## Ca3Mn2O5 [#71]
PBEsol+DMFT results
largest screened d-shell local moment in the paramagnetic phase: 4.210 μB
largest instantaneous d-electron local moment: 4.307 μB

## YAu5 [#189]
revTPSS results
ΔEf: -0.41 eV per atom